Calculated properties

AlCu<sub>3</sub>Ag<sub>4</sub> (space group I4/mmm) (ε_[001] = +3.6%, uniaxial) was studied in r²SCAN, where its mean transverse strain equals -1.428 %.
HfAu<sub>2</sub>Rb<sub>2</sub>Te<sub>4</sub> (space group C2/m) was studied in r²SCAN, where its density of states within about 0.2 eV of the Fermi level equals 0.094 states/eV per atom.
Within GGA-PBEsol, Ga<sub>2</sub>ZnRh<sub>2</sub>La<sub>3</sub> (space group Amm2) is found to have a lattice constant a of 4.052 Å, a lattice constant b of 12.30 Å, a lattice constant c of 7.126 Å, a density of 7.734 g/cm³ and a mean distance to the nearest neighbour of 2.837 Å.
Within HSE, InSc<sub>2</sub>S (space group R-3m) is found to have a calculated band gap of 0.00 eV.